Calculated properties

crystal	symmetry	system	method	result
PtGaNb3Ta3	R3	1 + 1 superlattice	r²SCAN	mass density 13.07 g/cc; nearest-neighbor distance averaged over all atoms 2.640 Å; lattice parameter a 7.309 Å; lattice parameter c 8.950 Å; average distance d_avg from Nb to the 14 nearest atoms 3.004 Å; average distance d_avg from Ta to the 14 nearest atoms 3.002 Å
Ga2Co2Ca	Fddd	-	GGA-PBEsol	formation energy -0.25 eV/atom